* loss of one H atom from adsorbed Ru(CH2CHCHCH2)(CO)3 to the Ru(0001) surface, leaving Ru(CH2CHCHCH)(CO)3* and H*, at a CH2CHCHCH2 precoverage of 1.9 per nm², 1.59 nm² of surface per periodic cell: r²SCAN+rVV10//rev-vdW-DF2 (remark: the same calculation in rev-vdW-DF2 missed its lab check on clean surfaces' barriers) transition-state level on the energy profile, with the gas-phase reactant as zero -4.30 eV, change in transition-state energy from the clean surface, with both energies relative to the gas 0.28 eV
* the reaction ScCl3* → ScCl2* + Cl* on Al/Sc-terminated Al3Sc(111) precovered with 3.4 CH3CH(CH2)CH3 per nm², 1.16 nm² cell: optB88-vdW//rev-vdW-DF2 (remark: the same calculation in rev-vdW-DF2 missed its lab check on clean surfaces' barriers; the saddle has no imaginary mode on a rigid slab; the layer rearranges into a higher form than its reference, and a lower one may exist) transition-state level on the energy profile, with the gas-phase reactant as zero -0.99 eV, change in transition-state energy from the clean surface, with both energies relative to the gas 1.35 eV
* Rh(hfac)(CO)2* → Rh(hfac)(CO)* + CO* on Rh(211) with 5.6 Al atoms nm⁻² preadsorbed, 1.78 nm² cell, hfac: hexafluoroacetylacetonate: RPBE//rev-vdW-DF2 transition-state level on the energy profile, with the gas-phase reactant as zero -2.52 eV
* reaction Co(Me-amd)2* → Co(Me-amd)* + Me-amd* on Si-terminated CoSi2(111) precovered with 8.1 Cl per nm², 1.49 nm² cell, Me-amd: N,N'-dimethylacetamidinate: r²SCAN+rVV10//rev-vdW-DF2 (remark: the same calculation in rev-vdW-DF2 missed its lab check on clean surfaces' barriers; the surface itself rearranges; the layer rearranges into a higher form than its reference, and a lower one may exist; only an estimate, as no saddle converged; may be bound too weakly, as this method favours another spin) transition-state level on the energy profile, with the gas-phase reactant as zero 1.03 eV
* dissociation of adsorbed AlH(CH3)2 into adsorbed AlH(CH3) and CH3 on Al-terminated Al3Ti(110) with 15.0 preadsorbed F atoms per nm², 1.4 nm² of surface per periodic cell: RPBE//rev-vdW-DF2 (remark: the layer has a lower arrangement that the search missed; the barrier may be too high, as the path starts above the reactants' lowest state; the saddle has no imaginary mode on a rigid slab; the surface itself rearranges; the layer rearranges into a higher form than its reference, and a lower one may exist; may include a further rebuilding of the surface; the saddle is mainly another motion than the bond's breaking) transition-state level on the energy profile, with the gas-phase reactant as zero 1.43 eV
* (CH3)3CNH2* → CH3C(CH2)(CH3)NH2* + H* on Mo(110) precovered with 10.7 O/nm², 1.12 nm² of surface per periodic cell: optB88-vdW//rev-vdW-DF2 (remark: the same calculation in rev-vdW-DF2 missed its lab check on clean surfaces' barriers; the layer has a lower arrangement that the search missed; the layer rearranges into a higher form than its reference, and a lower one may exist; any barrier to entering the layer is left out) transition-state level on the energy profile, with the gas-phase reactant as zero -0.41 eV
* the reaction SiH2Cl2* → SiH2Cl* + Cl* on Ni/Si-terminated NiSi(111) precovered with 1.9 (EtCp) per nm², 1.54 nm² cell: optB88-vdW//rev-vdW-DF2 (remark: the same calculation in rev-vdW-DF2 missed its lab check on clean surfaces' barriers; any barrier to entering the layer is left out; only an estimate, as no saddle converged) transition-state level on the energy profile, with the gas-phase reactant as zero -0.38 eV
* dissociation of adsorbed HI into adsorbed H and I on the Si-terminated (112) surface of tetragonal WSi2 at an initial chlorine coverage of 4.8 atoms/nm², 1.24 nm² of surface per periodic cell: optB88-vdW//rev-vdW-DF2 (remark: the same calculation in rev-vdW-DF2 missed its lab check on clean surfaces' barriers; any barrier to entering the layer is left out) transition-state level on the energy profile, with the gas-phase reactant as zero 0.16 eV
* Cl–H bond cleavage in HCl* on Si-terminated Mo3Si(110) precovered to 11.8 O per nm², 1.35 nm² of surface per periodic cell: optB88-vdW//rev-vdW-DF2 (remark: the same calculation in rev-vdW-DF2 missed its lab check on clean surfaces' barriers; the layer has a lower arrangement that the search missed; the surface itself rearranges) transition-state level on the energy profile, with the gas-phase reactant as zero 0.37 eV
* reaction CoCp(CO)2* → Co(cyclo[CCHCHCHCH])(CO)2* + H* on Co/Si-terminated CoSi(100) precovered with 1.9 (Cp) per nm², 1.56 nm² of surface per periodic cell: r²SCAN+rVV10//rev-vdW-DF2 (remark: the same calculation in rev-vdW-DF2 missed its lab check on clean surfaces' barriers; the slab's lower magnetic state isn't used) transition-state level on the energy profile, with the gas-phase reactant as zero -1.99 eV, change in transition-state energy from the clean surface, with both energies relative to the gas 0.43 eV
* SiH2I2(ads) → SiHI2(ads) + H(ads) on Si-terminated NbSi2(10-12), CH3O-precovered at 7.8 nm⁻², 1.53 nm² of surface per periodic cell: rev-vdW-DF2 (remark: this method missed its lab check on clean surfaces' barriers; the barrier may be too high, as the path starts above the reactants' lowest state; the surface itself rearranges; the layer rearranges into a higher form than its reference, and a lower one may exist; the barrier may be too low, as DFT didn't follow the whole path) transition-state level on the energy profile, with the gas-phase reactant as zero 1.11 eV
* reaction Si3H8* → SiH3SiH2* + SiH3* on Ru/Si-terminated CsCl-type RuSi(110) precovered with 2.1 tmm per nm², 0.97 nm² cell, tmm: trimethylenemethane: optB88-vdW//rev-vdW-DF2 (remark: the same calculation in rev-vdW-DF2 missed its lab check on clean surfaces' barriers; the barrier may be far too high, as the path may not begin at the reactant's lowest pose; the layer rearranges into a higher form than its reference, and a lower one may exist) transition-state level on the energy profile, with the gas-phase reactant as zero -1.49 eV
* the reaction Cu(iPr-amd)* → Cu(CH3CH(CH2)NC(CH3)NCH(CH3)CH3)* + H* on Al-terminated θ-CuAl2(001) precovered with 16.4 H per nm², 1.83 nm² cell, iPr-amd: N,N'-diisopropylacetamidinate: RPBE//rev-vdW-DF2 (remark: the surface itself rearranges; the layer rearranges into a higher form than its reference, and a lower one may exist; may include a further rebuilding of the surface; any barrier to entering the layer is left out) transition-state level on the energy profile, with the gas-phase reactant as zero -0.15 eV
* the reaction SiHBr3* → SiHBr2* + Br* on Si-terminated Mo5Si3(110): RPBE//rev-vdW-DF2 transition-state level on the energy profile, with the gas-phase reactant as zero 0.79 eV
* the reaction SiH3N(CH3)2* → SiH2N(CH3)2* + H* on Si-terminated IrSi(011) (axes b < a < c) precovered with 2.5 CH2CHCH2 per nm², 1.57 nm² cell: r²SCAN+rVV10//rev-vdW-DF2 (remark: the same calculation in rev-vdW-DF2 missed its lab check on clean surfaces' barriers; the layer rearranges into a higher form than its reference, and a lower one may exist; any barrier to entering the layer is left out) transition-state level on the energy profile, with the gas-phase reactant as zero -0.38 eV
* decomposition of SiBr3N(CH3)2* into SiBr2N(CH3)2* and Br* over the Mo/Si-terminated (110) facet of MoSi2 in its tetragonal phase: rev-vdW-DF2 (remark: this method missed its lab check; further bonds break past the saddle) transition-state level on the energy profile, with the gas-phase reactant as zero -2.13 eV
* reaction SiH3N(CH3)2* → SiH2N(CH3)2* + H* on Si-terminated PtSi(011) (axes b < a < c) precovered with 3.8 CH3 per nm², 1.58 nm² of surface per periodic cell: r²SCAN+rVV10//rev-vdW-DF2 (remark: the same calculation in rev-vdW-DF2 missed its lab check on clean surfaces' barriers; any barrier to entering the layer is left out) transition-state level on the energy profile, with the gas-phase reactant as zero -0.84 eV
* the reaction Ru(CO)5* → Ru(CO)4* + CO* on Al-terminated RuAl(100) precovered with 14.9 Al per nm², 1.61 nm² cell: r²SCAN+rVV10//rev-vdW-DF2 (remark: the same calculation in rev-vdW-DF2 missed its lab check on clean surfaces' barriers; the surface itself rearranges; the layer is metastable; further bonds break past the saddle) transition-state level on the energy profile, with the gas-phase reactant as zero -2.59 eV, change in transition-state energy from the clean surface, with both energies relative to the gas -0.78 eV
* reaction SiH3N(CH3)2* → N(CH3)2* + SiH3* on Si-terminated MnP-type RhSi(011) (axes b < a < c) precovered with 3.8 CH2CHCH2 per nm², 1.58 nm² of surface per periodic cell: rev-vdW-DF2 (remark: this method missed its lab check on clean surfaces' barriers; the layer has a lower arrangement that the search missed; the layer rearranges into a higher form than its reference, and a lower one may exist; any barrier to entering the layer is left out; only an estimate, as no saddle converged) transition-state level on the energy profile, with the gas-phase reactant as zero -0.55 eV
* surface reaction (CH3)2NNH2* → N(CH3)2* + NH2* on Ir(111) precovered with 1.9 (EtCp)/nm², 1.61 nm² of surface per periodic cell: rev-vdW-DF2 (remark: this method missed its lab check on clean surfaces' barriers; any barrier to entering the layer is left out) transition-state level on the energy profile, with the gas-phase reactant as zero -1.06 eV
* reaction Al(CH3)3* → Al(CH3)2* + CH3* on Al/Co-terminated CoAl(110) precovered with 6.6 CH3 per nm², 0.91 nm² of surface per periodic cell: RPBE//rev-vdW-DF2 (remark: the layer rearranges into a higher form than its reference, and a lower one may exist; only an estimate, as no saddle converged; DFT didn't follow the whole path) transition-state level on the energy profile, with the gas-phase reactant as zero 3.20 eV
* reaction Ni(tmeda)Cl2* → NiCl2* + tmeda* on Al/Ni-terminated NiAl(110) precovered with 11.0 H per nm², 1.64 nm² cell, tmeda: tetramethylethylenediamine: rev-vdW-DF2 (remark: this method missed its lab check on clean surfaces' barriers; any barrier to entering the layer is left out; only an estimate, as no saddle converged) transition-state level on the energy profile, with the gas-phase reactant as zero -1.15 eV
* elementary step TaI5* → TaI4* + I* on the I-precovered (6.5 per nm²) Si-terminated TaSi2(10-12) surface, 1.53 nm² of surface per periodic cell: RPBE//rev-vdW-DF2 (remark: the surface itself rearranges; the search may have missed a lower arrangement of the layer; the barrier may be too low, as DFT didn't follow the whole path) transition-state level on the energy profile, with the gas-phase reactant as zero 1.52 eV